Calculated properties

Crystal	Space group	Method	Computed E_g [eV]
Na₂CrS₂	Cmc2₁	DFT (PBE)	1.3